Computed values

[r2SCAN meta-GGA] tetragonal Pt₂MnAl (space group P4/mmm, no. 123): volume per atom = 14.5 Å³/atom